Calculated properties

(100)-oriented GePt2Si2 surface (P21/m), 11.9 Å thick film by r2SCAN → specific surface energy 1.00 J/m²
Sc2Mn2CSi2 (I4/mmm), (100) surface, 5.7 Å film by r2SCAN+rVV10 (remark: doubtful: it includes the strain energy of another functional's geometry) → specific surface energy 1.82 J/m²
WTaAs3 (C2/m), (100) surface, 22.1 Å film by PBEsol → specific surface energy 0.84 J/m²
(100)-oriented Co2HoSi2 surface (I4/mmm), 3.8 Å thick film by PBEsol → specific surface energy 2.22 J/m²
(100)-oriented Au2Pd5Sb surface (I4/mmm), 4.1 Å thick film by PBEsol → specific surface energy 1.50 J/m²
(100)-oriented AgCaGeNi surface (P4/nmm), 7.9 Å thick film by LDA (remark: doubtful: it includes the strain energy of another functional's geometry) → specific surface energy 0.87 J/m²
(100)-oriented C2NbSi surface (Pmn21), 7.9 Å thick film by r2SCAN+D3(BJ)-ATM → specific surface energy 2.12 J/m²
(110)-oriented AgCa5 surface (P4/mmm), 8.0 Å thick film by LDA (remark: doubtful: it includes the strain energy of another functional's geometry) → specific surface energy 0.73 J/m²
HfTiSi2O8 (Immm), (010) surface, 9.4 Å film by HISS (remark: doubtful: it includes the strain energy of another functional's geometry) → specific surface energy 1.16 J/m²
(010)-oriented CrF4Na2 surface (P21/c), 9.4 Å thick film by PBEsol → specific surface energy 0.38 J/m²
(100)-oriented HgTe3Zn2 surface (I-4m2), 4.4 Å thick film by r2SCAN → specific surface energy 0.21 J/m²
(010)-oriented AlRh3Zn2 surface (Cmmm), 6.3 Å thick film by r2SCAN → specific surface energy 2.15 J/m²
(100)-oriented InNi3 surface (I4/mmm), 7.5 Å thick film by vdW-DF-C09 (remark: doubtful: it includes the strain energy of another functional's geometry) → specific surface energy 2.21 J/m²
(110)-oriented MoSbTi2 surface (P4/mmm), 7.2 Å thick film by HISS (remark: doubtful: it includes the strain energy of another functional's geometry) → specific surface energy 1.64 J/m²
Cu2HfS3 (P21/m), (010) surface, 7.3 Å film by optB88-vdW (remark: doubtful: it includes the strain energy of another functional's geometry) → specific surface energy 0.63 J/m²
(001)-oriented In2Sn surface (C2/m), 13.0 Å thick film by MS-B86bl (remark: doubtful: it includes the strain energy of another functional's geometry) → specific surface energy 0.35 J/m²
(110)-oriented Ag4Al3Cu surface (P2/m), 9.8 Å thick film by EAM (force field) → specific surface energy 1.07 J/m²
(100)-oriented AlBaMgPt2 surface (I-4m2), 4.3 Å thick film by r2SCAN+SOC (remark: doubtful: it includes the strain energy of another functional's geometry) → specific surface energy 0.89 J/m²
(100)-oriented BNbV surface (I4/mmm), 9.9 Å thick film by LDA (remark: doubtful: it includes the strain energy of another functional's geometry) → specific surface energy 3.68 J/m²
(110)-oriented Cr4VW3 surface (P4/mmm), 10.5 Å thick film by BEEF-vdW (remark: doubtful: it includes the strain energy of another functional's geometry) → specific surface energy 3.32 J/m²
(0001)-oriented Ca3Mg4 surface (P63/m), 5.4 Å thick film by LDA (remark: doubtful: it includes the strain energy of another functional's geometry) → specific surface energy 0.73 J/m²
(100)-oriented BaPt4Si4 surface (I4/m), 12.7 Å thick film by r2SCAN+SOC (remark: doubtful: it includes the strain energy of another functional's geometry) → specific surface energy 1.28 J/m²
(110)-oriented Ag4LaMg5 surface (P4/mmm), 9.3 Å thick film by r2SCAN+D3(BJ)+SOC (remark: doubtful: it includes the strain energy of another functional's geometry) → specific surface energy 1.09 J/m²
(110)-oriented Ge4La2PdRh surface (Amm2), 7.7 Å thick film by MACE-MPA-0 (machine-learned potential) → specific surface energy 1.02 J/m²